Simulation summary

| formula | space group | case | theory | result |
|---|---|---|---|---|
| Ta-Ni compound Ta4Ni3 | Cmmm | neutral vacancy on the Ta sublattice (14-fold site), supercell size: 28 atoms, chemical potential limit: Ni-rich | DFT (PBEsol) | defect formation energy 1.73 eV |
| Hg3ZnS4 | Cm | - | HSE06 hybrid DFT | average volume per atom 24.3 Å^3/atom |
| cesium iodate (CsIO3) | Pmn21 | (110) face, 15.0-Å-thick slab | HSE12s | electron affinity (EA) 1.91 eV |
| CaYAuAg | F-43m | - | DFT (PBEsol) | average volume per atom 22.7 Å^3/atom |
| barium zinc chloride (BaZnCl4) | Pbcn | - | DFT (PBEsol) | ΔEf -1.92 eV per atom |
| Mg-Rh-Cu compound Mg5RhCu4 | P4/mmm | - | N12 | DOS near EF (about ±0.4 eV) 0.314 states/eV per atom |
| HfNbTi2C4 | Cm | (010) surface, 7.8 Å film | GAM | DOS near EF (about ±0.2 eV) 0.313 states/eV per atom |
| SrCaSnPbTe4 | P2/m | - | HSE06 hybrid DFT | calculated energy gap 1.74 eV |
| Y-Ni compound Y2Ni3 | Cmce | (110) face, 6.6-Å-thick slab | HSE06 hybrid DFT | calculated energy gap 0.00 eV |
| Zr-Cu compound Zr4Cu3 | I4/mmm | - | DFT (PBEsol) | bulk modulus 123 GPa |
| potassium yttrium telluride (KYTe2) | R-3m | (10-10) face, 5.1-Å-thick slab | DFT (PBEsol) | surface energy σ 0.59 J m-2 |
| dititanium nitride (Ti2N) | P-31m | (10-10) face, 11.8-Å-thick slab | HISS | work function φ 3.02 eV |